- ZnSn3SeTe3 [Amm2]: DFT (PBEsol) energy of formation -0.3 eV/atom
- IrNaF6 [R-3]: DFT (PBEsol) (remark: doubtful: it relaxed to a cell whose proportions differ from the given one's by over 8%) energy of formation -1.9 eV/atom
- Ge3Sn5 [P-43m]: hybrid DFT (HSE06) (remark: doubtful: it includes the strain energy of another functional's geometry) energy of formation 0.0 eV/atom
- AlSc2CaO [P4/mmm]: SevenNet-0 (machine-learned potential) energy of formation -1.5 eV/atom
- Ca2SiGeO6 [Fm-3m]: DFT (PBEsol) energy of formation -2.6 eV/atom
- stannite SnCdCu2S4: PET-OMat-S (machine-learned potential) energy of formation -0.4 eV/atom
- Ti2Hf2CN3 [P4mm]: DFT (PBEsol) energy of formation -1.7 eV/atom
- AlInLi2S4 [I-4]: DFT (r2SCAN) energy of formation -1.3 eV/atom